Calculated properties

r²SCAN shifted to the HSE06 gap predicts that Ca3Tb2PuN6 (C2/m) has a refractive index at long wavelengths of 2.70, an electronic permittivity of 7.28, a refractive index at 589 nm of 2.87, a birefringence at long wavelengths of 0.171, a birefringence at 589 nm of 0.269 and an onset of direct absorption at 1 per μm of 1.72 eV.

r2SCAN predicts that Ca2Ni3IrSi4 (P-4m2) has an interband ε2 (3 eV) of 10 and an interband ε2 (5 eV) of 6.5.